Simulation summary

formula	space group	functional	shear modulus [GPa]	Young's modulus [GPa]
TlLuBi2O4I2	P4/mmm	r2SCAN+rVV10	35	87
Os₂Si	Fm-3m, cubic	r2SCAN meta-GGA	25	74